Calculated properties

Within PBEsol, L12 CoNi3 (Pm-3m) is found to have a calculated energy gap of 0.00 eV.
γ-TeO2 (P212121) (+6.75% shear strain between [010] and [100]) was studied in DD-r²SCANH, where its calculated energy gap equals 4.94 eV. As measured, unstrained TeO2 (amorphous) has an optical gap of 3.37 eV.
Within HSE06, Rh3ReAs4 (Pm) (-2% biaxial strain in the (001) plane) is found to have a calculated energy gap of 0.00 eV.
SnSTe (Pm) (Pm ordering, 43% unlike pairs) was studied in HSE06, where its calculated energy gap equals 0.00 eV.
U₂RuGa₈ (P4/mmm) (+2.4% strain along [001], no Poisson relaxation) was studied in HSE06 (remark: not the ground state), where its calculated energy gap equals 0.00 eV.
tetragonal strontium hafnate (I4/mcm) (+1.5% strain along [110], no Poisson relaxation) was studied in HSE06, where its calculated energy gap equals 5.56 eV. Experiment gives unstrained SrHfO3 (cubic perovskite, Pm-3m) a band gap of 6.1 eV.
Within LDA, InSn (P-6m2) is found to have a calculated energy gap of 0.00 eV. In experiments on InSn (phase not stated), the band gap is 0 eV (a metal, no gap).
Within PBEsol+SOC, Sc₂CrCu₉ (P4/mmm) is found to have a calculated energy gap of 0.00 eV.
C₁₀H₁₂N₂ (P2₁/c) (under 2 GPa pressure) was studied in HSE06+D3(BJ), where its calculated energy gap equals 4.84 eV.
NaAg₃HfS₄ (Ima2) was studied in SCAN, where its calculated energy gap equals 1.72 eV.
NbCdI₄ (C2/m) was studied in rev-vdW-DF2 (remark: doubtful: a missing or small moment may come from starting with too little spin, or none), where its calculated energy gap equals 0.00 eV.
Within r2SCAN, IrPt2PdSi4 (Pm) (-1% biaxial strain in the (010) plane) is found to have a calculated energy gap of 0.00 eV.